DFT results

formula & space group & system & functional & remark & result \\
\hline
MoO(OH)Br$_2$/β-Mo$_2$N(001) (mixed Mo/N termination) & - & - & rev-vdW-DF2 & this method missed its lab check & formation energy (against Mo(s), HBr(g), H2O(g) and H2(g)) -5.83 eV \\
unimolecular gas-phase decomposition of SnCl$_2$(OH$_2$) to SnCl$_2$ + H$_2$O & - & - & PBE0-D3(BJ)//ωB97X-D3(BJ) & not checked against measurements & bond dissociation energy at 0 K 0.64 eV \\
bare Ru(0001) surface & - & surface Ru atom (bonded to H and 9 Ru, and to C of the adsorbate; 0.1 Å above the adsorbate-free surface's top heavy atom) beside intact adsorbed HfCp2Cl2, adsorbed at an areal density of 0.99/nm² & r2SCAN ΔSCF on r2SCAN+rVV10 geometries & its lab check passed, but had no case like this; at best metastable, as a reacted form is lower & core-level Ru 3d5/2 binding energy (from the Fermi level, calibrated to one measured line) 279.75 eV; core-level Ru 3d5/2 binding-energy shift (relative to the substrate's own line) -0.25 eV; initial-state part of the Ru 3d5/2 shift (relative to the substrate's own line) -0.21 eV; final-state (screening) part of the Ru 3d5/2 shift (relative to the substrate's own line) -0.04 eV \\
the gas-phase ligand exchange Zn(CH3)2 + Si2H6 → ZnH(CH3) + CH3SiH2SiH3 & - & - & ωB97M-V//ωB97X-D3(BJ) & - & Eckart tunneling factor at the highest transition state (100 °C) 1.1; Eckart tunneling factor at the highest transition state (200 °C) 1.1; Eckart tunneling factor at the highest transition state (300 °C) 1; Eckart tunneling factor at the highest transition state (400 °C) 1 \\
SiH3(NMe2) adsorbed on TiN(111), with a full layer of O in the places of the next N & - & adsorbed without dissociation, 1.08/nm² & r2SCAN+rVV10 & an idealized termination; a bond of the surface opens & shortest bond from adsorbate N to surface Ti 2.12 Å; largest change in Si-N bond length on adsorption 0.091 Å; largest change in C-N bond length on adsorption 0.040 Å; largest change in Si-H bond length on adsorption -0.010 Å \\
a-Si$_3$N$_4$ with 4.3 NH$_2$/nm² and 4.3 NH/nm² & - & etch step (*N)3Si(NH2) + HF(g) → (*N)3SiF + NH3(g) (HF replacing NH2, with a neighbouring group of the surface as the proton's relay), at the silicon atom originally bound to nitrogen at 1.73, 1.73, 1.79 and 1.79 Å, with the 1.73 Å bond being cleaved, 1.16 nm² slab model & r2SCAN+rVV10 & its edge-sharing tetrahedra may be unusually reactive; one patch of a glass that a learned potential made; one site of one small amorphous model; the surface is metastable, as it has a lower form & length of the new Si-F bond in the product 1.60 Å; length of the new N-H bond in the product 1.01 Å \\
bare α-Al2O3(0001) & - & surface Al atom (bonded to 5 O; 1.5 Å below the adsorbate-free surface's top heavy atom) beside reacted CF2 (split into CF (on Al and O) and F (on Al)), coverage 0.73 per nm² & HSE06 ΔSCF on r2SCAN+rVV10 geometries & its lab check passed, but had no case like this; other products may be lower & core-level Al 2p3/2 binding-energy shift (relative to the substrate's own line) 0.34 eV \\
N_O in amorphous In-Ga oxide (In:Ga = 3:1) & - & oxygen position formerly bound to gallium (2.01 Å) and indium (2.07, 2.08, 2.28 Å), electron chemical potential at the CBM, atomic references ½N$_2$ and ½O$_2$ & HSE06 (relaxed in HSE06) & a learned potential made the glass; not checked against measurements, and a related check on crystals missed; one site in one model & formation energy (charge +1) 5.14 eV; formation energy (charge 0) 4.88 eV; formation energy (charge -1) 3.94 eV \\
a free-standing (101) film of 8 cation layers cut from polar orthorhombic (Pca21) ZrO2 & - & polar axis c, 1×2 cell, with 3 × (F⁻ added on the positive face and O replaced by F on the negative face) per 74 Å² cell & r2SCAN+rVV10 & not checked against measurements & spacing between cation layers 7 and 8 (counted from the polarization's positive face) 1.686 Å \\
MgF$_2$(s) & P42/mnm & etch reaction MgF2(s) + Hacac(g) → MgF(acac)(g) + HF(g) & RPBE//r2SCAN+rVV10 & only r2SCAN+rVV10 has a lab check's verdict & overall reaction energy per atom removed 2.34 eV \\
the gas-phase dissociative ionization e⁻ + InH(NH2) → InH + NH2⁺ + 2 e⁻ & - & - & B2GP-PLYP-D3(BJ)//ωB97X-D3(BJ) & not checked against measurements & thermochemical threshold energy at 0 K 12.69 eV \\
gas-phase dissociative ionization e⁻ + nPrOH → C2H5⁺ + CH2OH + 2 e⁻ & - & parent molecule: 1-propanol & PBE0-D3(BJ)//ωB97X-D3(BJ) & - & thermochemical threshold energy at 0 K 11.63 eV \\
eta-AuSn$_4$ & Ccce & after r2SCAN structural relaxation, unit cell with c < a < b & HSE06 + Boltzmann transport with a constant mean free path & the same calculation in r2SCAN missed its lab check & ordinary weak-field Hall coefficient at 295 K (negative if electron-like) (field along a) 1.15 ×10⁻¹⁰ m³/C; ordinary weak-field Hall coefficient at 295 K (negative if electron-like) (field along b) -0.921 ×10⁻¹⁰ m³/C; ordinary weak-field Hall coefficient at 295 K (negative if electron-like) (field along c) -1.04 ×10⁻¹⁰ m³/C; ordinary weak-field Hall coefficient at 295 K (negative if electron-like) (averaged over directions) -0.270 ×10⁻¹⁰ m³/C \\
bare W(110) versus amorphous Si$_3$N$_4$ with surface densities of 4.3 nm⁻² NH$_2$ and 4.3 nm⁻² NH & - & initial uptake of tetrakis(dimethylamido)hafnium after the inhibitor isopropanol (100 Pa; a full layer wherever it stays), precursor partial pressure 10 Pa & transition-state theory on rev-vdW-DF2//r2SCAN+rVV10 (no better than guessing on published processes) & this method missed its lab check on sticking probabilities; first steps on ideal surfaces, not a film's selectivity; one patch of a glass that a learned potential made; the slab has a lower form; this approach missed its lab check on selectivity; uptake on Si3N4 is rough; uptake on W(110) may be too low & log10 of the uptake rate on W(110) over that on Si3N4 (150 °C) -17.8; log10 of the uptake rate on W(110) over that on Si3N4 (250 °C) -14.5; log10 of the uptake rate on W(110) over that on Si3N4 (350 °C) -12.1 \\
InGaZnO$_4$ (amorphous, quench rate = 3 K/ps) & - & O atom (neighbours Ga at 1.82 Å (which has 4 O), In at 2.02 Å (4 O), Zn at 2.02 Å (5 O); 2.89 Å from the defect) at interstitial H (charge -1; as H on metal; nearest metals Zn at 1.6 Å, In at 1.8 Å, In at 3.4 Å, In at 3.4 Å and Zn at 3.4 Å) & r2SCAN meta-GGA & such values missed their lab check; a learned potential made the glass; usually not the lowest form at this charge; includes a lasting rearrangement of the glass; the sign means little, as η is near 1 & quadrupole coupling C_Q of ¹⁷O -4.20 MHz; field-gradient asymmetry η 0.97 \\
gas-phase reaction [Al(OtBu)3]2 → 2 Al(OtBu)3 & - & - & a collision-limit estimate on ωB97M(2)//PBE0-D3(BJ) & not checked against measurements & log10 of an upper bound on the high-pressure rate constant in s⁻¹ (200 °C) -8.5; log10 of an upper bound on the high-pressure rate constant in s⁻¹ (300 °C) -3.4; log10 of an upper bound on the high-pressure rate constant in s⁻¹ (400 °C) 0.2 \\